Simulation summary

Within classical Monte Carlo in a field (on HSE06's couplings and r2SCAN's moments), MgCr2Se4 (Fd-3m) is found to have a maximum magnetocaloric entropy change per unit volume at 5 T of 22.4 mJ/(cm³ K) and a peak magnitude of ΔSM for μ₀ΔH = 5 T of 4.7 J/(kg K).